[r2SCAN with semicore states] a-InGaZnO4 at a low density of 5.53 g/cm³, In atom (bonded to 6 O at 2.13 to 2.55 Å), defect-free, quenched sample 1 (remark: such values missed their lab check, which had only other elements; a learned potential made the glass; the sign means little, as η is near 1): quadrupole coupling constant C_Q of ¹¹⁵In = 177 MHz